Simulation summary

compound	symmetry	case	method	remark	result
TaNi2Te2	Pnma	r2SCAN structure, axes b < a < c	r2SCAN+SOC	without dispersion, so weakly bound layers or chains may lie too far apart	average carrier speed at the Fermi level 3.64 ×10⁵ m/s
gaseous dmbd	-	10 Pa in 100 Pa of N2, dmbd: 2,3-dimethylbutadiene	unimolecular rate theory on PBE0-D3(BJ)	the same calculation in ωB97M-V missed its lab check on main-group rates; faster routes may be missing	lg(k_upper / s⁻¹) at 100 °C, one-step unimolecular decomposition, sum over channels -31.6; lg(k_upper / s⁻¹) at 200 °C, one-step unimolecular decomposition, sum over channels -20.7; lg(k_upper / s⁻¹) at 300 °C, one-step unimolecular decomposition, sum over channels -13.5; lg(k_upper / s⁻¹) at 400 °C, one-step unimolecular decomposition, sum over channels -8.5; temperature giving an upper bound of 0.01 s⁻¹ on the total first-order rate constant for one-step unimolecular decomposition 600 °C
α-quartz silica	-	point defect Pb_Si, net spin 0 μB at charge 0 and 1 μB at charge -1	DFT (r2SCAN)	this method missed its lab check	transition level ε(0/−) measured from the VBM 3.71 eV; transition level ε(0/−) measured down from the CBM 2.90 eV
dissociation of adsorbed CHCHCHCHCHCH into adsorbed CHCHCHCHCHC and H on Co(0001)	-	-	RPBE//rev-vdW-DF2	-	energy barrier for the surface reaction from the adsorbed initial state 0.54 eV
amorphous In-Ga-Zn-O (In:Ga:Zn = 4:2:3)	-	O atom (bonded to 1 In, 1 Ga and 1 Zn; to 2 In and 1 Ga without the defect; 2.48 Å from the defect) at interstitial H (charge -1; as H on metal; nearest metals In at 1.8 Å, In at 2.0 Å, Ga at 2.8 Å, Zn at 3.3 Å and Zn at 3.4 Å)	DFT (r2SCAN)	such values missed their lab check; a learned potential made the glass; usually not the lowest form at this charge; includes a lasting rearrangement of the glass	¹⁷O quadrupole coupling constant (C_Q) 4.57 MHz; electric field gradient asymmetry parameter 0.80
aqueous conversion of [In(C2F3O2)(H2O)5]²⁺ (octahedral, singlet, ligand bound by 1 carboxyl O) to [In(C2F3O2)(H2O)6]²⁺ (pentagonal bipyramidal, singlet, ligand bound by 1 carboxyl O)	-	balanced by liquid water; ligand, in any protonation state: trifluoroacetate	r2SCAN-D4/SMD//B3LYP-D4 with no outer waters	not checked against measurements	standard-state Gibbs free energy change (25 °C) 13.7 kJ mol⁻¹
C_N at the 180° domain wall parallel to (112̄0) in hexagonal wurtzite AlN	-	the armchair inversion boundary, charge -1, one defect per 107 Å² of wall, wall moving held flat	LDA on r2SCAN+rVV10 geometries	not checked against measurements; uncorrected for its images' field, which can attract the wall	activation energy of the single wall step that crosses the defect, taken in the easier direction 1.787 eV; migration barrier for the domain-wall step through the defect, harder direction 1.787 eV; ΔE_barrier for the DW to pass the defect, overall, easier direction 1.994 eV; Ea for domain-wall motion past the defect (overall, hard direction) 1.994 eV
the aqueous cleavage of the Si-O bond of Si(OH)-O at a corner of the prism Si6O9, on the edge between its two triangles, whose other corners bear H (a cluster model of SiO2) by water (helped by H3PO4)	-	3 further explicit waters, etchant at 1 mol/L, associative path	LC-ωPBE-D3(BJ)/SMD//B3LYP-D4	this method missed its lab check; the change with temperature is unreliable	log10 of the Eyring rate constant per bond (s⁻¹) at 80 °C and 1 M etchant -3.4; log10 of the Eyring rate constant per bond (s⁻¹) at 160 °C and 1 M etchant -2.6